First-principles data

formula	space group	system	method	remark	result
zinc-blende AlP	F-43m	H on P's site, charge +2, H relaxed off the site, no free-carrier scattering, 1e20 defects/cm³	PBEsol (partly with r2SCAN force constants) + T-matrix and Boltzmann transport	the same calculation in r2SCAN missed its lab check on dopants that give free carriers; the defect's scattering is probably a little low	average inverse relaxation time for phonon-defect scattering at 1 THz (force-constant change ΔK only) 0.77 ns⁻¹; average inverse relaxation time for phonon-defect scattering at 1.5 THz (force-constant change ΔK only) 5.5 ns⁻¹; average inverse relaxation time for phonon-defect scattering at 2 THz (force-constant change ΔK only) 35 ns⁻¹; average inverse relaxation time for phonon-defect scattering at 3 THz (force-constant change ΔK only) 160 ns⁻¹; average inverse relaxation time for phonon-defect scattering at 4 THz (force-constant change ΔK only) 110 ns⁻¹; average inverse relaxation time for phonon-defect scattering at 6 THz (force-constant change ΔK only) 87 ns⁻¹
4H-silicon carbide	#186	substitutional Pd on the Si site (PdSi), h configuration on the Si sublattice, M(q = +1) = 1 μ_B, M(q = 0) = 2 μ_B	DD-r2SCAN	-	(0/1+) charge transition level above the VBM 1.06 eV; (0/1+) charge transition level below the CBM 2.44 eV